Computed values

In$_7$PAsSb$_5$ [P1, No. 1], neutral indium vacancy (VIn) (site 2 of 7), 28-atom cell, μ$_i$ = μ$_i$(pure element)
functional: PBEsol
ΔE$_f$: 2.23 eV

CuCdAlTe$_3$ [Cm, No. 8], (0 1 0) slab, 8.7 Å slab
functional: HSE06
average nearest-neighbor distance: 2.609 Å
vertical distance between the film's topmost and bottommost nuclei: 7.153 Å
min. internuclear distance: 2.541 Å